Crystal, Functional, Result
adsorbed CH2C(CH)O on Ir(111), rev-vdW-DF2, shortest bond from adsorbate C to surface Ir 2.07 Å; longest C-H bond length within the adsorbate 1.11 Å; C-C bond length within the adsorbate 1.51 Å; C-O bond length within the adsorbate 1.22 Å
SiHOH adsorbed on Mo(110), rev-vdW-DF2, net Bader charge on the adsorbate -0.39 e; work function change on adsorption (one adsorbate per 1.12 nm²) -0.12 eV; highest harmonic wavenumber of the adsorbate 3708 cm-1